At the PBEsol at r2SCAN's lattice level, a boron-for-silicon substitution in hafnium silicate in I41/amd (charge state -1, D2d symmetry) shows a ⟨d(B–O)⟩ over 4 O neighbors of the defect B of 1.511 Å.